First-principles data

With DFT-r2SCAN, we obtain for Ti diffusion along the coincidence interface of Mo(110) with Si-terminated 3C-SiC(111) (matched at 6:5 surface cells, rotated by 19.5°, SiC strained by 2.3% and 0.2%) (remark: this method missed its lab check; an idealized interface; may depend on the cell's width) a migration barrier of the Ti interstitial or interstitialcy (along [-111]) of 1.17 eV and a migration barrier of the Ti interstitial or interstitialcy (along [1-12]) of 1.17 eV.